Computed values

molybdenum mononitride (Pnma), Ar at a vacancy trap on the N sublattice, Ar coordinated by 6 Mo and 8 N by PBEsol on rescaled r2SCAN geometries (remark: not checked against measurements; the small cell strains the interstitial, raising its energy) => E_b of interstitial Ar to the vacancy (no ZPE, E_b > 0 for attraction) 4.03 eV, Ar–vacancy binding energy (relative to interstitial Ar, positive for attraction, with r2SCAN ZPE correction) 4.02 eV